First-principles data

## Zn2AuTi, (110) thin film, about 9 Å thick, with Cd for the outermost Zn
r²SCAN results
DOS within ~0.2 eV of EF: 0.519 states/eV per atom

## triclinic Al11MnLa (No. 2), Hg_Al (next to 10 Al), 1 in 22
r2SCAN+rVV10 results
energy of substitution: 0.6 eV

## tetragonal perovskite NbSrO3 (No. 140)
TM results
DOS within ~0.4 eV of EF: 0.283 states/eV per atom

## tetragonal Al2Rh2Sr (No. 129)
GGA-PBEsol results
C33: 134.8 GPa
C44: 37.41 GPa
isotropic Poisson ratio (VRH): 0.342
vL (polycrystal): 4.935 km/s
aggregate shear-wave velocity VS: 2.419 km/s
θD from the mean sound velocity: 304.9 K

## HfTiSnS6 (Cm), sheet, 2 layers
HISS results
remark: doubtful
ionization energy: 7.5 eV

## monoclinic Sr2ZnNBi (No. 11), (010) facet, 8.4 Å film
SCAN+rVV10 results
calculated VBM–CBM gap: 0.7 eV

## hexagonal silicon(IV) oxide (No. 182), Au_Si, 1 in 12
HSE results
energy of substitution: 14.0 eV

## monoclinic Al6CuPd5 (No. 10), O_i⁰, 24-atom cell, from the pure elements
HSE results
remark: doubtful: it includes the strain energy of another functional's geometry
defect formation energy: -1.1 eV